First-principles data

- scission of surface-bound Al(CH3)3Cl into surface-bound Al(CH3)2Cl and CH3 on Ru(0001): RPBE//rev-vdW-DF2 (remark: a bond is so stretched that an adsorbate may be little more than its pieces) intrinsic activation energy of the surface step, from the adsorbed reactant 0.17 eV
- elementary reaction SiH3Cl* → SiH3* + Cl* on the Si-terminated (111) surface of C54-phase TiSi2 at a preadsorbed I coverage of 5.9 nm⁻², simulation cell of 1.36 nm² in the surface plane: r2SCAN+rVV10//rev-vdW-DF2 (remark: the same calculation in rev-vdW-DF2 missed its lab check on clean surfaces' barriers; the layer has a lower arrangement that the search missed; the surface itself rearranges; the path may rise further; only an estimate, as no saddle converged) intrinsic activation energy of the surface step, from the adsorbed reactant 0.58 eV, energy of the activated complex relative to the reactant in the gas phase 0.30 eV
- the reaction CH2CHCHCH2* → CH2CHCHCH* + H* on Rh(100): RPBE//rev-vdW-DF2 intrinsic activation energy of the surface step, from the adsorbed reactant 0.65 eV, energy of the activated complex relative to the reactant in the gas phase -0.73 eV
- H elimination from the amidinate complex Ir(Me-amd)(CO)2* to Ir(CH3NC(CH3)NCH2)(CO)2* + H* on the CO-covered (5.6 per nm²) (111) face of iridium, 1.61 nm² cell, Me-amd: N,N'-dimethylacetamidinate: optB88-vdW//rev-vdW-DF2 (remark: the same calculation in rev-vdW-DF2 missed its lab check on clean surfaces' barriers) intrinsic activation energy of the surface step, from the adsorbed reactant 0.93 eV
- SiH3CH3* → CH3* + SiH3* on silicon-terminated tetragonal WSi2(112) with 8.0 preadsorbed Cl/nm², simulation cell of 1.24 nm² in the surface plane: rev-vdW-DF2 (remark: this method missed its lab check on clean surfaces' barriers; the surface itself rearranges; the layer rearranges into a lower form than its reference; the layer has a lower arrangement that the search missed; counts from the reactant's rearranged layer; the top may be too high, as its layer is in a higher form than the reactant's; may include a further rebuilding of the surface; only an estimate, as no saddle converged) intrinsic activation energy of the surface step, from the adsorbed reactant 3.06 eV
- the reaction Al(dmap)Cl2* → Al(dmap)Cl* + Cl* on Al/Cu-terminated η2-CuAl(001) (axes b < c < a), dmap: 1-dimethylamino-2-propoxide: RPBE//rev-vdW-DF2 intrinsic activation energy of the surface step, from the adsorbed reactant 0.14 eV, energy of the activated complex relative to the reactant in the gas phase -0.27 eV
- the reaction CH3CH(CH2)N* → CH3CH(CH)N* + H* on Co/Si-terminated CoSi2(110): RPBE//rev-vdW-DF2 intrinsic activation energy of the surface step, from the adsorbed reactant 0.49 eV
- the reaction SiHCl3* → SiCl3* + H* on Si-terminated NiSi2(111) precovered with 8.7 Cl per nm², 1.15 nm² cell: r2SCAN+rVV10//rev-vdW-DF2 (remark: the same calculation in rev-vdW-DF2 missed its lab check on clean surfaces' barriers; the surface itself rearranges; the barrier may be too high, as the path starts above the reactants' lowest state; the layer rearranges into a higher form than its reference, and a lower one may exist) intrinsic activation energy of the surface step, from the adsorbed reactant 2.87 eV
- reaction Al(CH3CH(CH2)CH3)2(iPr-amd)* → Al(CH3CH(CH2)CH3)(iPr-amd)* + CH3CH(CH2)CH3* on Al-terminated Ni2Al3(10-11), iPr-amd: N,N'-diisopropylacetamidinate: optB88-vdW//rev-vdW-DF2 (remark: the same calculation in rev-vdW-DF2 missed its lab check) intrinsic activation energy of the surface step, from the adsorbed reactant 0.72 eV, energy of the activated complex relative to the reactant in the gas phase -1.12 eV
- the reaction AlH(CH3)2* → AlH(CH3)* + CH3* on Al-terminated RuAl(100) precovered with 1.9 PF3 per nm², 1.07 nm² cell: rev-vdW-DF2 (remark: this method missed its lab check on clean surfaces' barriers; it may split as it lands) intrinsic activation energy of the surface step, from the adsorbed reactant 0.81 eV
- step SiFCH3* → CH3* + SiF* on the tetragonal polymorph of MoSi2, (110) facet, Mo/Si-terminated: r2SCAN+rVV10//rev-vdW-DF2 (remark: the same calculation in rev-vdW-DF2 missed its lab check) intrinsic activation energy of the surface step, from the adsorbed reactant 0.66 eV
- H2(ads) → 2 H(ads) on acac-covered Mo(321) (2.4 ligands nm⁻²), 1.67 nm² cell, acac: acetylacetonate: RPBE//rev-vdW-DF2 (remark: it may split as it lands) intrinsic activation energy of the surface step, from the adsorbed reactant 0.07 eV
- the reaction CH2CHCHC* → CHCHCHC* + H* on Pt(111): rev-vdW-DF2 (remark: this method missed its lab check) intrinsic activation energy of the surface step, from the adsorbed reactant 0.90 eV
- the reaction HfH(NH)Cl* → HfHCl* + NH* on Hf/N-terminated HfN(100): optB88-vdW//rev-vdW-DF2 (remark: the same calculation in rev-vdW-DF2 missed its lab check) intrinsic activation energy of the surface step, from the adsorbed reactant 2.31 eV
- elementary step Mo(CH3NCH2)* → CH3NCH2* + Mo* on an Si-terminated Mo3Si(110) slab carrying 17.7 preadsorbed Si per nm², simulation cell of 1.35 nm² in the surface plane: RPBE//rev-vdW-DF2 (remark: the surface itself rearranges; the barrier may be too high, as the path starts above the reactants' lowest state; the search may have missed a lower arrangement of the layer; only an estimate, as no saddle converged) intrinsic activation energy of the surface step, from the adsorbed reactant 1.44 eV
- reaction Ni(dmap)2* → Ni(CH3N(CH3)CH2C(CH3)O)(dmap)* + H* on Al/Ni-terminated NiAl(110) precovered with 4.9 Al(CH3) per nm², 1.64 nm² cell, dmap: 1-dimethylamino-2-propoxide: rev-vdW-DF2 (remark: this method missed its lab check on clean surfaces' barriers; the layer rearranges into a higher form than its reference, and a lower one may exist; an adsorbed state may be short-lived; the barrier may be too high, as the path starts above the reactants' lowest state) intrinsic activation energy of the surface step, from the adsorbed reactant 1.19 eV
- reaction [CH3][N]1[SiH2]2[N]([CH3])[C]12[CH3]* → [CH3][N]1[SiH]2[N]([CH3])[C]12[CH3]* + H* on Ni/Si-terminated NiSi(010) (axes b < a < c): r2SCAN+rVV10//rev-vdW-DF2 (remark: the same calculation in rev-vdW-DF2 missed its lab check; a bond is so stretched that an adsorbate may be little more than its pieces) intrinsic activation energy of the surface step, from the adsorbed reactant 0.19 eV
- CH3CH(CH3)O* → CH3C(CH3)O* + H* on Si/Ti-terminated Ti5Si3(0001): RPBE//rev-vdW-DF2 (remark: the program warned about an electronic state; the barrier may be too low, as DFT didn't follow the whole path) intrinsic activation energy of the surface step, from the adsorbed reactant 1.12 eV
- the reaction SiH3Cl* → SiH2Cl* + H* on Co/Si-terminated CoSi(100) precovered with 3.4 CO per nm², 1.17 nm² cell: optB88-vdW//rev-vdW-DF2 (remark: the same calculation in rev-vdW-DF2 missed its lab check on clean surfaces' barriers; it may split as it lands) intrinsic activation energy of the surface step, from the adsorbed reactant 0.36 eV
- the reaction C2H5* → CH3* + CH2* on Al-terminated D023-ZrAl3(110): optB88-vdW//rev-vdW-DF2 (remark: the same calculation in rev-vdW-DF2 missed its lab check) intrinsic activation energy of the surface step, from the adsorbed reactant 1.78 eV
- the reaction SiH2Cl2* → SiHCl2* + H* on Si-terminated MnP-type RhSi(011) (axes b < a < c) precovered with 10.1 F per nm², 1.58 nm² cell: RPBE//rev-vdW-DF2 (remark: the surface itself rearranges; the layer rearranges into a lower form than its reference; the layer has a lower arrangement that the search missed; counts from the reactant's rearranged layer; may include a further rebuilding of the surface; the reactant is unbound in this method, so this means little) intrinsic activation energy of the surface step, from the adsorbed reactant 0.52 eV
- reaction AlH(acac)* → Al(acac)* + H* on Al/Cu-terminated θ-CuAl2(101), acac: acetylacetonate: RPBE//rev-vdW-DF2 (remark: the top lies below the separated reactants or products) intrinsic activation energy of the surface step, from the adsorbed reactant -0.11 eV
- NbCl5* dissociation into NbCl4* and Cl* on Si-terminated NbSi2(10-12) with 9.8 preadsorbed H atoms per nm², simulation cell of 1.53 nm² in the surface plane: RPBE//rev-vdW-DF2 (remark: the surface itself rearranges; the layer rearranges into a higher form than its reference, and a lower one may exist; the reactant is unbound in this method, so this means little) intrinsic activation energy of the surface step, from the adsorbed reactant 0.20 eV
- reaction Ti(CH3)Cl3* → TiCl3* + CH3* on Al-terminated γ-TiAl(110) precovered with 8.8 H per nm², simulation cell of 1.37 nm² in the surface plane: optB88-vdW//rev-vdW-DF2 (remark: the same calculation in rev-vdW-DF2 missed its lab check on clean surfaces' barriers) intrinsic activation energy of the surface step, from the adsorbed reactant 0.82 eV, energy of the activated complex relative to the reactant in the gas phase -1.73 eV, TS energy shift, covered minus clean surface, gas-referenced -0.06 eV